{"compound": "Al0.55Sc0.35Si0.1O1.55 glass", "method": "r2SCAN+rVV10", "remark": "a learned potential made the glass", "vibrational specific heat (harmonic, T = 500 K) [J/g·K]": 0.925, "vibrational specific heat (harmonic, T = 600 K) [J/g·K]": 0.969}
{"compound": "Sb0.38Se0.62 glass", "method": "r2SCAN+rVV10", "remark": "a learned potential made the glass", "vibrational specific heat (harmonic, T = 500 K) [J/g·K]": 0.259, "vibrational specific heat (harmonic, T = 600 K) [J/g·K]": 0.260}
{"compound": "amorphous Al56Si44 oxynitride with 29% N", "method": "r2SCAN+rVV10", "remark": "a learned potential made the glass", "vibrational specific heat (harmonic, T = 500 K) [J/g·K]": 0.990, "vibrational specific heat (harmonic, T = 600 K) [J/g·K]": 1.05}
{"compound": "Si0.54Ge0.27Al0.19O1.905 glass", "method": "r2SCAN+rVV10", "remark": "a learned potential made the glass; the cells have voids", "vibrational specific heat (harmonic, T = 500 K) [J/g·K]": 0.831, "vibrational specific heat (harmonic, T = 600 K) [J/g·K]": 0.879}
{"compound": "amorphous Ta63Ga37 oxide", "method": "r2SCAN+rVV10", "remark": "a learned potential made the glass", "vibrational specific heat (harmonic, T = 100 K) [J/g·K]": 0.143, "vibrational specific heat (harmonic, T = 150 K) [J/g·K]": 0.210, "vibrational specific heat (harmonic, T = 200 K) [J/g·K]": 0.261, "vibrational specific heat (harmonic, T = 250 K) [J/g·K]": 0.300, "vibrational specific heat (harmonic, T = 300 K) [J/g·K]": 0.330, "vibrational specific heat (harmonic, T = 400 K) [J/g·K]": 0.370}
{"compound": "Ge0.35Te0.5Se0.15 glass", "method": "r2SCAN+rVV10", "remark": "a learned potential made the glass", "vibrational specific heat (harmonic, T = 500 K) [J/g·K]": 0.243, "vibrational specific heat (harmonic, T = 600 K) [J/g·K]": 0.244}
{"compound": "Al0.76Ti0.24O1.62 glass", "method": "r2SCAN+rVV10", "remark": "a learned potential made the glass", "vibrational specific heat (harmonic, T = 100 K) [J/g·K]": 0.219, "vibrational specific heat (harmonic, T = 150 K) [J/g·K]": 0.388, "vibrational specific heat (harmonic, T = 200 K) [J/g·K]": 0.536, "vibrational specific heat (harmonic, T = 250 K) [J/g·K]": 0.655, "vibrational specific heat (harmonic, T = 300 K) [J/g·K]": 0.749, "vibrational specific heat (harmonic, T = 400 K) [J/g·K]": 0.875}
{"compound": "SiBOxNy glass (Si:B = 83:17, O:N = 74:26)", "method": "r2SCAN+rVV10", "remark": "a learned potential made the glass", "vibrational specific heat (harmonic, T = 100 K) [J/g·K]": 0.231, "vibrational specific heat (harmonic, T = 150 K) [J/g·K]": 0.384, "vibrational specific heat (harmonic, T = 200 K) [J/g·K]": 0.519, "vibrational specific heat (harmonic, T = 250 K) [J/g·K]": 0.636, "vibrational specific heat (harmonic, T = 300 K) [J/g·K]": 0.736, "vibrational specific heat (harmonic, T = 400 K) [J/g·K]": 0.891}
{"compound": "B0.54Si0.46O1.73 glass", "method": "r2SCAN+rVV10", "remark": "a learned potential made the glass", "vibrational specific heat (harmonic, T = 500 K) [J/g·K]": 1.08, "vibrational specific heat (harmonic, T = 600 K) [J/g·K]": 1.17}
{"compound": "Sb0.45Se0.55 glass", "method": "r2SCAN+rVV10", "remark": "a learned potential made the glass", "vibrational specific heat (harmonic, T = 500 K) [J/g·K]": 0.251, "vibrational specific heat (harmonic, T = 600 K) [J/g·K]": 0.252}
{"compound": "amorphous Ta85La15 oxide", "method": "r2SCAN+rVV10", "remark": "a learned potential made the glass", "vibrational specific heat (harmonic, T = 500 K) [J/g·K]": 0.348, "vibrational specific heat (harmonic, T = 600 K) [J/g·K]": 0.360}
{"compound": "amorphous Ni82La12P6", "method": "DFT-r2SCAN", "remark": "a learned potential made the glass", "vibrational specific heat (harmonic, T = 500 K) [J/g·K]": 0.364, "vibrational specific heat (harmonic, T = 600 K) [J/g·K]": 0.367}
{"compound": "Si0.11C0.56O0.05H0.28 glass (1.690 g/cc)", "method": "r2SCAN+rVV10", "remark": "a learned potential made the glass", "vibrational specific heat (harmonic, T = 500 K) [J/g·K]": 1.37, "vibrational specific heat (harmonic, T = 600 K) [J/g·K]": 1.53}
{"compound": "Si–C–N glass (49 at.% Si, 40 at.% C and 11 at.% N, 2.613 g/cc)", "method": "r2SCAN+rVV10", "remark": "a learned potential made the glass; the glass is under strong stress", "vibrational specific heat (harmonic, T = 500 K) [J/g·K]": 1.01, "vibrational specific heat (harmonic, T = 600 K) [J/g·K]": 1.07}
{"compound": "amorphous Sb21Ge16Se40S23", "method": "r2SCAN+rVV10", "remark": "a learned potential made the glass", "vibrational specific heat (harmonic, T = 100 K) [J/g·K]": 0.215, "vibrational specific heat (harmonic, T = 150 K) [J/g·K]": 0.261, "vibrational specific heat (harmonic, T = 200 K) [J/g·K]": 0.285, "vibrational specific heat (harmonic, T = 250 K) [J/g·K]": 0.298, "vibrational specific heat (harmonic, T = 300 K) [J/g·K]": 0.306, "vibrational specific heat (harmonic, T = 400 K) [J/g·K]": 0.315}
{"compound": "Zr0.32Ge0.05Te0.63O2 glass", "method": "r2SCAN+rVV10", "remark": "a learned potential made the glass", "vibrational specific heat (harmonic, T = 100 K) [J/g·K]": 0.185, "vibrational specific heat (harmonic, T = 150 K) [J/g·K]": 0.264, "vibrational specific heat (harmonic, T = 200 K) [J/g·K]": 0.322, "vibrational specific heat (harmonic, T = 250 K) [J/g·K]": 0.365, "vibrational specific heat (harmonic, T = 300 K) [J/g·K]": 0.397, "vibrational specific heat (harmonic, T = 400 K) [J/g·K]": 0.439}
{"compound": "Si-H-N glass (23 at.% H and 10 at.% N, balance Si, 2.330 g/cc)", "method": "r2SCAN+rVV10", "remark": "a learned potential made the glass", "vibrational specific heat (harmonic, T = 100 K) [J/g·K]": 0.292, "vibrational specific heat (harmonic, T = 150 K) [J/g·K]": 0.461, "vibrational specific heat (harmonic, T = 200 K) [J/g·K]": 0.602, "vibrational specific heat (harmonic, T = 250 K) [J/g·K]": 0.711, "vibrational specific heat (harmonic, T = 300 K) [J/g·K]": 0.794, "vibrational specific heat (harmonic, T = 400 K) [J/g·K]": 0.907}
{"compound": "amorphous Zr90Ta10 oxide", "method": "r2SCAN+rVV10", "remark": "a learned potential made the glass", "vibrational specific heat (harmonic, T = 100 K) [J/g·K]": 0.167, "vibrational specific heat (harmonic, T = 150 K) [J/g·K]": 0.263, "vibrational specific heat (harmonic, T = 200 K) [J/g·K]": 0.337, "vibrational specific heat (harmonic, T = 250 K) [J/g·K]": 0.392, "vibrational specific heat (harmonic, T = 300 K) [J/g·K]": 0.432, "vibrational specific heat (harmonic, T = 400 K) [J/g·K]": 0.482}
{"compound": "amorphous Ta58Y31Hf11 oxide", "method": "r2SCAN+rVV10", "remark": "a learned potential made the glass", "vibrational specific heat (harmonic, T = 500 K) [J/g·K]": 0.373, "vibrational specific heat (harmonic, T = 600 K) [J/g·K]": 0.386}
{"compound": "Ni0.45Cu0.14Si0.18P0.23 glass", "method": "DFT-r2SCAN", "remark": "a learned potential made the glass", "vibrational specific heat (harmonic, T = 500 K) [J/g·K]": 0.503, "vibrational specific heat (harmonic, T = 600 K) [J/g·K]": 0.510}
{"compound": "Sn0.74Si0.1Al0.09W0.07O2.025 glass", "method": "r2SCAN+rVV10", "remark": "a learned potential made the glass", "vibrational specific heat (harmonic, T = 500 K) [J/g·K]": 0.475, "vibrational specific heat (harmonic, T = 600 K) [J/g·K]": 0.494}
{"compound": "Zr0.69Nb0.21Ge0.05Te0.05O2.105 glass", "method": "r2SCAN+rVV10", "remark": "a learned potential made the glass", "vibrational specific heat (harmonic, T = 100 K) [J/g·K]": 0.179, "vibrational specific heat (harmonic, T = 150 K) [J/g·K]": 0.281, "vibrational specific heat (harmonic, T = 200 K) [J/g·K]": 0.360, "vibrational specific heat (harmonic, T = 250 K) [J/g·K]": 0.418, "vibrational specific heat (harmonic, T = 300 K) [J/g·K]": 0.460, "vibrational specific heat (harmonic, T = 400 K) [J/g·K]": 0.515}
{"compound": "amorphous Zr67Ta33 oxide", "method": "r2SCAN+rVV10", "remark": "a learned potential made the glass", "vibrational specific heat (harmonic, T = 100 K) [J/g·K]": 0.152, "vibrational specific heat (harmonic, T = 150 K) [J/g·K]": 0.235, "vibrational specific heat (harmonic, T = 200 K) [J/g·K]": 0.299, "vibrational specific heat (harmonic, T = 250 K) [J/g·K]": 0.346, "vibrational specific heat (harmonic, T = 300 K) [J/g·K]": 0.381, "vibrational specific heat (harmonic, T = 400 K) [J/g·K]": 0.426}
{"compound": "Al0.75La0.25O1.5 glass", "method": "r2SCAN+rVV10", "remark": "a learned potential made the glass", "vibrational specific heat (harmonic, T = 500 K) [J/g·K]": 0.676, "vibrational specific heat (harmonic, T = 600 K) [J/g·K]": 0.706}
{"compound": "Ge0.32Sb0.32Se0.36 glass", "method": "r2SCAN+rVV10", "remark": "a learned potential made the glass", "vibrational specific heat (harmonic, T = 500 K) [J/g·K]": 0.271, "vibrational specific heat (harmonic, T = 600 K) [J/g·K]": 0.272}
{"compound": "glassy Co0.8Hf0.07B0.13", "method": "DFT-r2SCAN", "remark": "a learned potential made the glass", "vibrational specific heat (harmonic, T = 500 K) [J/g·K]": 0.389, "vibrational specific heat (harmonic, T = 600 K) [J/g·K]": 0.395}
{"compound": "amorphous Sn52Ga28In20 oxide", "method": "r2SCAN+rVV10", "remark": "a learned potential made the glass", "vibrational specific heat (harmonic, T = 500 K) [J/g·K]": 0.464, "vibrational specific heat (harmonic, T = 600 K) [J/g·K]": 0.480}
{"compound": "Ge0.07Sb0.23Te0.24Se0.46 glass", "method": "r2SCAN+rVV10", "remark": "a learned potential made the glass", "vibrational specific heat (harmonic, T = 500 K) [J/g·K]": 0.246, "vibrational specific heat (harmonic, T = 600 K) [J/g·K]": 0.247}
{"compound": "SiMgOxNy glass (Si:Mg = 73:27, O:N = 27:73)", "method": "r2SCAN+rVV10", "remark": "a learned potential made the glass", "vibrational specific heat (harmonic, T = 500 K) [J/g·K]": 0.988, "vibrational specific heat (harmonic, T = 600 K) [J/g·K]": 1.05}
{"compound": "HfSiOxNy glass (Hf:Si = 91:9, O:N = 78:22)", "method": "r2SCAN+rVV10", "remark": "a learned potential made the glass", "vibrational specific heat (harmonic, T = 500 K) [J/g·K]": 0.319, "vibrational specific heat (harmonic, T = 600 K) [J/g·K]": 0.331}
{"compound": "Sb0.29Se0.71 glass", "method": "r2SCAN+rVV10", "remark": "a learned potential made the glass", "vibrational specific heat (harmonic, T = 100 K) [J/g·K]": 0.208, "vibrational specific heat (harmonic, T = 150 K) [J/g·K]": 0.239, "vibrational specific heat (harmonic, T = 200 K) [J/g·K]": 0.252, "vibrational specific heat (harmonic, T = 250 K) [J/g·K]": 0.259, "vibrational specific heat (harmonic, T = 300 K) [J/g·K]": 0.263, "vibrational specific heat (harmonic, T = 400 K) [J/g·K]": 0.267}
{"compound": "Si0.89Ba0.11O1.89 glass", "method": "r2SCAN+rVV10", "remark": "a learned potential made the glass", "vibrational specific heat (harmonic, T = 500 K) [J/g·K]": 0.812, "vibrational specific heat (harmonic, T = 600 K) [J/g·K]": 0.863}